{"formula": "amorphous InGaZnO4 (a-InGaZnO4)", "case": "O atom (bonded to 1 In, 1 Ga and 1 Zn; 3.63 Å from the defect) at interstitial H (charge -1; as H on metal; nearest metals Zn at 1.7 Å, Ga at 1.8 Å, Zn at 2.7 Å, Ga at 2.9 Å and Zn at 3.0 Å)", "xc": "HSE06 on r2SCAN geometries", "remark": "such values missed their lab check; a learned potential made the glass; usually not the lowest form at this charge; the sign means little, as η is near 1", "quadrupole coupling C_Q of ¹⁷O [MHz]": 5.66}